Simulation summary

Task: estimate the PBEsol+D3 result for a two-dimensional crystal of Ga2SeS (remark: doubtful).
Answer: ionization potential (IP) 5.87 eV

Task: estimate the PBE0@PBE result for LaYAl2O6 (space group R-3) (2:2 superlattice).
Answer: theoretical bandgap 7.56 eV

Task: estimate the PBE0@PBE result for a two-dimensional crystal of antimony selenide (bilayer, 0° twist, Se atop Sb).
Answer: EA 4.48 eV

Q: What does DFT-LDA give for fluorite-type nickel disilicide?
A: The DOS near EF (about ±0.4 eV) is 0.286 states/eV per atom.

Q: What does HSE06@PBE give for Ge4S2TeSe (space group Pm) (1:1 superlattice)?
A: The theoretical bandgap is 1.25 eV.

Q: What does AM05 give for CuPt-ordered In2AsSb?
A: The cell volume per atom is 32.1 Å^3/atom.

Task: estimate the DFT (PBEsol) result for Fe2SbTe (space group P-6m2).
Answer: formation energy -0.04 eV atom⁻¹

Task: estimate the DFT (PBE) result for HfTiCN (space group Pm) (2:2 superlattice).
Answer: theoretical bandgap 0.00 eV

Q: What does DFT (PBE) give for Ga2PSb (space group R3m)?
A: The DOS near EF (about ±0.4 eV) is 0.068 states/eV per atom.

Task: estimate the rSCAN result for a two-dimensional crystal of platinum dioxide.
Answer: theoretical lowest direct band-gap energy E_dir 2.473 eV

Q: What does r2SCAN meta-GGA give for NaSbSe2 (space group Pmmn)?
A: The cell volume per atom is 25.6 Å^3/atom.

Task: estimate the optB88-vdW result for a two-dimensional crystal of tungsten disulfide (bilayer, 0° twist, S atop W) (remark: doubtful).
Answer: ionization potential (IP) 5.53 eV